[PET-MAD-S 1.6 (machine-learned potential)] LiGaF4 (space group Cmmm): shear modulus (VRH average) = 42.25 GPa, isotropic Young's modulus in the Voigt–Reuss–Hill (VRH) scheme = 104.9 GPa, Poisson's ratio from the Hill-averaged bulk and shear moduli = 0.241, longitudinal sound velocity vl (polycrystalline) = 5.516 km s⁻¹, polycrystalline transverse sound velocity = 3.220 km s⁻¹, elastic Debye temperature θD = 487.6 K
[r2SCAN+rVV10] ZrTaNb2Ge2 (space group P4mm): density of electronic states g(E) within roughly 0.4 eV on either side of the Fermi level = 0.383 states/eV per atom
[r2SCAN meta-GGA] Ru2Ni (space group I4/mmm), fixed Ru2Pt cell: density of electronic states g(E) within roughly 0.2 eV on either side of the Fermi level = 1.253 states/eV per atom, Fermi velocity averaged over the Fermi surface = 3.740 10⁵ m/s, polarization-averaged intraband plasma energy = 6.510 eV, ωp (basal plane) = 7.043 eV, free-carrier plasma energy in the c direction = 5.285 eV, orientationally averaged ρλ figure of merit = 5.579 10⁻¹⁶ Ω m²
[HSE06 hybrid DFT] ordered Cd0.25Hg0.25Zn0.5Se (space group P-42m), fixed CdHgZn2S4 cell: theoretical lowest direct band-gap energy E_dir = 1.675 eV
[HSE06 hybrid DFT] Zr3WN4 (space group Pmm2): density of electronic states g(E) within roughly 0.2 eV on either side of the Fermi level = 0.285 states/eV per atom
[vdW-DF3-opt2] Zn2Sn2AsBiSb2 (space group C2): ΔHf = -0.02 eV/atom
[r2SCAN meta-GGA] SrCa5Te6 (space group C2/m): theoretical lowest direct band-gap energy E_dir = 2.682 eV
[r2SCAN meta-GGA] BaSrMgTeO6 (space group Cm) (remark: doubtful): theoretical VBM–CBM gap = 3.14 eV